Computed values

PBEsol run on CrCo4 (space group I4/m), (001) surface, 5.2 Å film (remark: doubtful) finished: magnetic moment = 0.6 μB/atom
optB88-vdW run on Ni7Zn3 (space group C2/m, monoclinic), (100) face, film 12.4 angstroms in thickness finished: magnetic moment = 0.2 μB/atom
PBEsol run on KTbS2 (space group R-3m, rhombohedral), (11-20) face, film 4.0 angstroms in thickness finished: magnetic moment = 1.5 μB/atom
r²SCAN run on NiPtO3 (space group R-3, rhombohedral), (11-20) face, film 5.1 angstroms in thickness (remark: not the ground state) finished: magnetic moment = 0.5 μB/atom
PBEsol run on Cr5Fe3 (space group Cmmm, orthorhombic), (010) face, film 5.9 angstroms in thickness (remark: doubtful) finished: magnetic moment = 0.7 μB/atom
PBEsol run on Fe3Co2 (space group P4/mmm, tetragonal), (110) face, film 7.9 angstroms in thickness finished: magnetic moment = 2.3 μB/atom
MS0 run on VPdTe4 (space group Cm, monoclinic), isolated sheet, thickness 1 layer finished: magnetic moment = 0.2 μB/atom
r²SCAN run on Cr3Fe2Ir4 (space group Immm, orthorhombic) (remark: not the ground state; doubtful: two programs disagree under PBEsol) finished: magnetic moment = 0.8 μB/atom
r2SCAN+SOC run on B1 uranium arsenide finished: magnetic moment = 1.1 μB/atom
HSE06 run on rhombohedral NdOF (space group R-3m) finished: magnetic moment = 1.0 μB/atom
LDA run on Ag2CrGaF8 (space group Cmmm, orthorhombic) finished: magnetic moment = 0.2 μB/atom
rev-vdW-DF2 run on NpFe2Ge2 (space group I4/mmm) (remark: doubtful: the run may have ended in a false, metastable or unconverged electronic or spin state) finished: magnetic moment = 0.0 μB/atom
r2SCAN+SOC run on MnPdNiGa (space group I-4m2, tetragonal), (100) face, film 3.8 angstroms in thickness finished: magnetic moment = 1.2 μB/atom
PBEsol run on Co4Pd3 (space group Immm), (110) surface, 10.5 Å film finished: magnetic moment = 1.2 μB/atom
r²SCAN run on MnFe2Ni (space group P4mm, tetragonal) finished: magnetic moment = 2.2 μB/atom
optB88-vdW run on Fe5Ir (space group P4/mmm, tetragonal), (110) face, film 7.9 angstroms in thickness finished: magnetic moment = 2.4 μB/atom